Simulation summary

ωB97M-V//ωB97X-D3(BJ) gives the gas-phase dissociation MoCp(allyl)(CO)⁺ → MoCp(allyl)⁺ + CO (remark: not checked against measurements; a ground state's spin is unsure) a 0 K dissociation energy of 1.52 eV. rev-vdW-DF2 predicts that TiCl$_2$(ads) on Si-terminated TiSi$_2$(111), C54 phase (remark: some starts fell apart, so it may be short-lived) has a shortest adsorbate-to-substrate Ti–Si bond distance of 2.64 Å, a shortest Ti_ads–Ti_surf distance of 2.77 Å, a shortest adsorbate-to-substrate Cl–Ti bond distance of 2.72 Å and a length of the longest Ti-Cl bond within the adsorbed species of 2.38 Å. ωB97X-D3(BJ) gives the vapor-phase conversion of Ga(C$_2$H$_5$)$_3$ and OH into Ga(C$_2$H$_4$)(C$_2$H$_5$)$_2$ and H$_2$O by an abstraction mechanism a net atomic charge of Ga in the first product by Hirshfeld partitioning of 0.42 e, an O-H distance (new bond, second product) of 0.96 Å, a second-product Mayer bond order for the newly created O–H bond of 1.00 and a Hirshfeld charge at the O center of the second product of -0.33 e. r²SCAN+rVV10 predicts that pyridine adsorbed on Ge(100)-(2×1), with one OH and one H on each dimer, and every OH on the same side of the row (coverage 0.78 per nm², intact) has a sum of the net atomic Bader charges over the adsorbate of 0.06 e and a vacuum level shift ΔE$_{vac}$ due to adsorption of -0.47 eV.